DFT results

PBE0+SOC run on In2 Mg1 S1 Se1 Te2 (Pc, No. 7) finished: calculated band gap = 2.30 eV
HSE06 run on Cd4 Hg1 Se5 Te1 Zn1 (Cm, No. 8), ε_[001] = -1.5%, uniaxial finished: longest distance from Hg to its first shell of neighbours = 2.774 Å, mean transverse strain = 0.544 %
MACE-MPA-0 (machine-learned potential) run on Co8 Ge4 Li3 Zn1 (I4/mmm, No. 139) finished: formation energy = -0.07 eV per atom
HSE06 run on Cd6 Zn1 (R-3, No. 148) finished: formation energy = 0.03 eV per atom